rhombohedral InAl3P2As2 (R3m), at 4 GPa
functional: r2SCAN
V/N: 21.9 Å³ per atom

monoclinic AlSBr (C2/m)
functional: DD-PBE0
calculated band gap Eg: 5.51 eV

trigonal Cd2HgZn3Se6 (P3m1)
functional: PET-OMat-S (machine-learned potential)
V/N: 26.8 Å³ per atom

rhombohedral CaSrF2 (R-3m)
functional: HSE06
near-Fermi-level density of states (DOS, window half-width ≈ 0.2 eV): 0.317 states/eV per atom
average vF: 2.891 10⁵ m/s
shear modulus (VRH average): 15.00 GPa
isotropic Young's modulus in the Voigt–Reuss–Hill (VRH) scheme: 40.04 GPa
elastic constant C11: 58.12 GPa
elastic constant C12: 37.67 GPa

rutile SnO2 (P42/mnm), +4.5% shear strain between [001] and [110]
functional: r2SCAN
mean nearest-neighbour (NN) spacing: 2.053 Å
d_min(O–first shell): 2.045 Å
longest O–neighbour distance in the first coordination sphere: 2.096 Å

hexagonal Pt2B (P63/mmc)
functional: PBEsol
V/N: 12.5 Å³ per atom

orthorhombic Al2PAs (Pmc21), at 6 GPa
functional: r2SCAN
remark: without LO-TO splitting
maximum zone-center phonon frequency (no LO-TO splitting): 467 cm^-1

orthorhombic YSc2GaN4 (Pmmm)
functional: RPA@r2SCAN
enthalpy of formation: -1.49 eV per atom